DFT results

HfTi4N5 (space group I4/m) by PBEsol (remark: doubtful: it includes the strain energy of another functional's geometry) -> formation energy per atom -2.1 eV/atom
orthorhombic In1 N2 Sc1 (space group Pmm2) by PBEsol -> formation energy per atom -0.9 eV/atom
orthorhombic N2 Nb1 Ta1 (space group Pmm2) by PET-MAD-S 1.6 (machine-learned potential) -> formation energy per atom -1.4 eV/atom
HfRe2S3Se3, sheet by PBE -> formation energy per atom -0.8 eV/atom
rhombohedral C1 P1 Zr3 (space group R3c) by PET-OMAD-S (machine-learned potential) -> formation energy per atom -0.9 eV/atom
SnSi7C4Ge4 (space group P3m1) by PET-OMat-S (machine-learned potential) -> formation energy per atom 0.4 eV/atom
Cu3AgCl4 (space group P-43m) by PBE -> formation energy per atom -0.4 eV/atom
ZrGa2-type TiAl2 by PW91 (remark: doubtful: it includes the strain energy of another functional's geometry) -> formation energy per atom -0.4 eV/atom